DFT results

formula  case  method  remark  bonded Zn–C distance [Å]  distance from Zn to the nearest surface O atom [Å]  d_max(Zn–O_surf) [Å]  height above the topmost non-hydrogen atom of the adsorbate-free surface [Å]
chlorinated α-Al2O3(0001), with 5.1 terminal Cl and 5.1 bridging OH per nm²  Zn atom (in C2H5Zn; bonded to C, and to 2 O of the surface) of the adsorbed product of the step O-H* + ZnEt2 → O-ZnEt* + C2H6, adsorbed at an areal density of 0.73/nm²  r2SCAN+rVV10  the product may have lower forms  1.94  2.14  2.22  -1.1